DFT results

DFT-r2SCAN run on HPu3Sn (space group Pm-3m) finished: E_form = -0.6 eV/atom
DFT-r2SCAN run on In6Ni4Y (space group I-42m) finished: E_form = -0.3 eV/atom
DFT-r2SCAN run on Br2EuH2O2Sr (space group Cm) finished: E_form = -2.2 eV/atom
DFT-r2SCAN run on AlB4Ta (space group P6/mmm) finished: E_form = -0.4 eV/atom